DFT results

HSE06 run on triclinic Cu1 I3 (space group P1̄) finished: calculated minimum direct energy gap = 0.81 eV
r2SCAN run on FeAl2 (space group Cm), no spin finished: atomic volume = 13 A^3/atom